transition-state theory on optB88-vdW//r²SCAN+rVV10 run on pristine TiN(100), reaction EtSH → SEt* + H* (by S-H scission, with the H going to the surface's N; EtSH = ethanethiol), surface cell area 1.16 nm², p = 10 Pa (remark: r2SCAN+rVV10 missed its lab check on sticking probabilities; with estimated vibrations) finished: log10 of the rate constant of the reaction from the adsorbed state in s⁻¹ (250 °C) = 10.8
HSE06 run on InGaZnO4 [P2/m], Sn on Ga's site next to interstitial O, Ga and Zn ordered in rows, charge 0, spin 1/2, about C1 symmetry, nucleus: O with 2 Zn at 1.98 Å, 1 O at 2.14 Å, 1 Ga at 2.21 Å and 1 Sn at 2.21 Å, part of the defect, 2.14 Å from the atom with the most spin (remark: this charge is never the stable one) finished: net p spin on the atom (in its PAW sphere) = 0.334 electrons
r2SCAN run on Cu vacancy on Al-terminated C2/m CuAl(11-1), most favorable surface distortion found within the unreconstructed surface's cell, bulk β = 125° (remark: not checked against measurements; a lower path may exist; another, rearranged cut of this plane is lower; this form of the face wouldn't be stable in equilibrium) finished: Vineyard attempt frequency (along [1-10]) = 26 THz, magnitude of the saddle's imaginary frequency (along [1-10]) = 1.9 THz
RPBE//rev-vdW-DF2 run on CO2 adsorbed on Hf/N-terminated HfN(100) (remark: the same calculation in rev-vdW-DF2 missed its lab check on binding energies; the program warned about an electronic state) finished: harmonic free energy of adsorption at 10 Pa (200 °C) = 0.08 eV, harmonic free energy of adsorption at 10 Pa (300 °C) = 0.32 eV, harmonic free energy of adsorption at 10 Pa (400 °C) = 0.56 eV